Simulation summary

We ran r²SCAN on monoclinic Y2NiP (P2_1/m, No. 11) and found that its resistivity–mean free path product along the worst axis is 214 ×10⁻¹⁶ Ω m².

We ran r²SCAN on tetragonal Ti6NiCu (I4/mmm, No. 139) and found that its mean combined spin moment of each Ni atom and the polarization it induces is 1.12 Bohr magnetons.

When orthorhombic MnNi2 (Pnma, No. 62) is calculated with r²SCAN with spin–orbit coupling, the magnetocrystalline anisotropy constant is 0.21 MJ/m³, the magnetocrystalline energy is 0.015 meV per magnetic atom, the anisotropy field B_a is 0.31 T, the magnetic hardness parameter κ is 0.30 and the BH_max limit is 339 kJ/m³.

We ran r²SCAN with spin–orbit coupling on Zr6MnFe (Amm2) and found that its manganese orbital moment m_orb for S ∥ c is -0.006 Bohr magnetons, its iron orbital moment m_orb for S ∥ c is 0.041 Bohr magnetons, its Mn orbital moment for magnetization along the b axis is -0.003 Bohr magnetons and its Fe orbital moment for magnetization along the b axis is 0.032 Bohr magnetons.

We ran HSE06 with spin–orbit coupling on electrons in the conduction band of orthorhombic CaF2 (Pnma, No. 62) and found that its maximum PF/τ at 600 K with a Seebeck coefficient of at least 100 μV/K in magnitude is 8.5 ×10¹⁰ W/(m K² s) and its maximum PF/τ at 900 K with a Seebeck coefficient of at least 100 μV/K in magnitude is 16 ×10¹⁰ W/(m K² s).

When TlBa3IrO6 (R-3c) is calculated with r²SCAN, the electric field gradient V_zz at Ir is 15.5 ×10²¹ V/m², the iridium electric field gradient (EFG) asymmetry parameter is 0.00, the magnitude of e²qQ/h at the Ir site is 307 MHz and the position of the highest-frequency peak in the iridium NQR spectrum is 153 MHz.

We ran r²SCAN+rVV10 on fcc Co(110)/LaYO3(001) and found that its interface dipole Δ is 2.02 eV.

When the vacancy–beryllium complex (V(Ga)–Be(Ga)) in GaSb is calculated with HSE06 (remark: Be_Ga–v_Ga can rearrange into a lower defect), the E_bind for Fermi energy at the valence band edge (energy released on pairing) is -0.08 eV and the E_bind for neutral pair from neutral constituents (energy released on pairing) is -0.08 eV.

We ran r²SCAN on tetragonal Zr2Nb2Pt (I4/mmm, No. 139) and found that its electric field gradient V_zz at Pt is -26.3 ×10²¹ V/m² and its platinum electric field gradient (EFG) asymmetry parameter is 0.00.

We ran r²SCAN+rVV10 shifted to the HSE06 gap on rhombohedral Tl3Ce3NpSe8 (R-3m, No. 166) and found that its calculated absorption onset relative to the band gap is 0.27 eV, its direct absorption edge (α = 10 μm⁻¹) is 1.73 eV, its optical absorption coefficient for vertical transitions at a wavelength of 589 nm is 0.85 per μm and its theoretical maximum power conversion efficiency of a 0.5 μm thick solar cell from direct absorption is 15.1 %.

When cubic Mg2Hg2OF6 (Fd-3m, No. 227) is calculated with r²SCAN, the electric field gradient V_zz at Hg is -29.1 ×10²¹ V/m² and the mercury electric field gradient (EFG) asymmetry parameter is 0.00.

When a Pb2ZrTiO6(110) [perovskite (100)]/Bi2Al4O9(001) heterostructure is calculated with r²SCAN+rVV10 with HSE06 band edges, the valence band offset (Pb2ZrTiO6 relative to Bi2Al4O9) is 0.70 eV and the conduction band offset (Pb2ZrTiO6 relative to Bi2Al4O9) is 0.00 eV.

We ran r²SCAN with HSE06 band edges on the niobium self-interstitial in tetragonal YNbO4 (growth conditions giving the lowest defect formation energy) and found that its defect formation energy E^f for a mid-gap Fermi level is 0.14 eV.

We ran r²SCAN with hybrid band edges on a Nb0.9Hf0.1O2.45 gate dielectric on 1L WS2 (remark: a learned potential made the glass; this method failed its lab check) and found that its conduction-edge offset (barrier for electrons) is -0.112 eV.

We ran r²SCAN with HSE06 band edges on the oxygen self-interstitial in A-La2O3 (growth conditions giving the lowest defect formation energy) and found that its E_f(q = +2, E_F = E_VBM) is 0.60 eV.

When rhombohedral LiV3I8 (R-3m, No. 166) is calculated with r²SCAN, the magnon bandwidth is 38 meV, the spin-wave stiffness is 118 meV Å² and the exchange stiffness is 0.98 pJ/m.